Computed values

Task: estimate the r2SCAN result for ordered Mg0.5Zn2.5Au2 (C2/m).
Answer: Re(ε) at 633 nm -21 and ε_2 at 633 nm 20

Task: estimate the r2SCAN result for LaNiRh2B (P4/mmm).
Answer: Re(ε) at 633 nm 6.0 and ε_2 at 633 nm 30

Task: estimate the r2SCAN result for LaPdCu4 (F-43m).
Answer: Re(ε) at 633 nm 2.0 and ε_2 at 633 nm 18

Q: What does r2SCAN give for CrIr5 (Cmmm)?
A: The Re(ε) at 633 nm is -11 and the ε_2 at 633 nm is 42.

Task: estimate the r2SCAN result for CeAu3Al7 (R-3c).
Answer: Re(ε) at 633 nm 4.5 and ε_2 at 633 nm 31

Q: What does r2SCAN give for La5PdAg4 (P4/mmm)?
A: The Re(ε) at 633 nm is -1.0 and the ε_2 at 633 nm is 11.

Q: What does r2SCAN give for ZrCu8In3 (R3m)?
A: The Re(ε) at 633 nm is -15 and the ε_2 at 633 nm is 25.

Q: What does r2SCAN give for Hf2TiRu3 (P4/mmm)?
A: The Re(ε) at 633 nm is 15 and the ε_2 at 633 nm is 28.

Q: What does r2SCAN give for HoRu2Si2 (I4/mmm)?
A: The Re(ε) at 633 nm is 5.9 and the ε_2 at 633 nm is 15.

Task: estimate the r2SCAN result for BaMgIn2Ga (I-4m2).
Answer: Re(ε) at 633 nm -3.0 and ε_2 at 633 nm 29

Q: What does r2SCAN give for Ca4Au3Ge (Pmm2)?
A: The Re(ε) at 633 nm is -3.2 and the ε_2 at 633 nm is 11.

Task: estimate the r2SCAN result for CaAlSn (P6_3/mmc).
Answer: Re(ε) at 633 nm 18 and ε_2 at 633 nm 31